Computed values

When decomposition of adsorbed CCCHCC to adsorbed CCHCC and adsorbed atomic carbon on Al/Ru-terminated RuAl(110) is calculated with rev-vdW-DF2, the breaking C–C bond length in the transition state is 2.15 angstrom, the absolute value of the transition-state imaginary frequency, frozen slab is 317 1/cm, the Bader charge on the adsorbate in the transition state (net) is -2.81 e and the ZPE difference between transition state and initial state is -0.06 eV.

When the dissociation step *CCHCHC → *CHCHC + *C on the Al-terminated (10-11) facet of Ni2Al3 is calculated with rev-vdW-DF2, the breaking C–C bond length in the transition state is 2.33 angstrom, the absolute value of the transition-state imaginary frequency, frozen slab is 267 1/cm, the Bader charge on the adsorbate in the transition state (net) is -4.74 e and the ZPE difference between transition state and initial state is -0.06 eV.

We ran rev-vdW-DF2 on CH2C(C)CH(ads) → CH2CC(ads) + CH(ads) on Al/Cu-terminated θ CuAl2(101) and found that its breaking C–C bond length in the transition state is 2.14 angstrom, its absolute value of the transition-state imaginary frequency, frozen slab is 317 1/cm, its Bader charge on the adsorbate in the transition state (net) is -3.70 e and its ZPE difference between transition state and initial state is -0.10 eV.